First-principles data

Calculations on Ni solute at the Σ17 (530)[001] symmetrical tilt GB in bcc Mo (1 solute atom per 0.87 nm²) with RPBE (remark: the same calculation in r2SCAN missed its lab check) yield a min E_seg vs. substitutional solute in bulk Mo (E_seg < 0: segregation favored) of -1.11 eV.